{"compound": "Ga6InP4Sb3", "space_group": "Cm", "method": "BEEF-vdW", "remark": "doubtful: it includes the strain energy of another functional's geometry", "E_f [eV/atom]": -0.2}
{"compound": "Hg5Mg2STe6", "space_group": "Cm", "method": "PET-MAD-S 1.6 (machine-learned potential)", "E_f [eV/atom]": -0.5}